DFT results

With PBE+D4, we obtain for Ga7HgAs8 (Cm) (close pair) a calculated E_gap (HOMO-LUMO) of 0.000 eV.
With HSEsol, we obtain for a neutral Pd vacancy in ScPdSb (Imm2) (under +0.75% of biaxial strain in the (110) plane (on the ordered crystal's own axes), 24-atom cell) a calculated E_gap (HOMO-LUMO) of 0.069 eV.
Calculations on a neutral vacant W site (site 2 of 4) in W4S5Se3 (Pm) (24-atom cell) with GFN1-xTB (tight binding) yield a calculated E_gap (HOMO-LUMO) of 0.045 eV.
With PBEsol+D3(BJ), we obtain for a neutral vacant Te site (site 1 of 5) in BiSb3SeTe5 (Cm) (30-atom cell) a calculated E_gap (HOMO-LUMO) of 0.145 eV.